{"formula": "Fe-Pt-Ni-Pd compound Fe6Pt4NiPd", "sg": "I4/mmm, tetragonal", "xc": "r²SCAN", "net moment [μB/atom]": 1.8}
{"formula": "VPd2Pt", "sg": "P4/mmm", "xc": "r2SCAN+SOC", "net moment [μB/atom]": 0.3}